DFT results

An O atom (bonded to 2 In and 1 Zn; 2.55 Å from the defect) at an O vacancy holding one H (charge -1; as H on metal; the missing O was bonded to 2 In, 1 Ga and 1 Zn; nearest metals Zn at 1.7 Å, Ga at 1.7 Å, In at 2.0 Å, In at 2.3 Å and Zn at 3.2 Å) in amorphous phase of InGaZnO4 (3 K/ps quench) was studied in LAK on r2SCAN geometries (remark: such values missed their lab check; a learned potential made the glass; it may ionize in a larger cell; metals trap two of the electrons, and in HSE06 such forms are almost never as stable as charge +1), where its ¹⁷O NMR quadrupolar coupling parameter C_Q equals 4.54 MHz.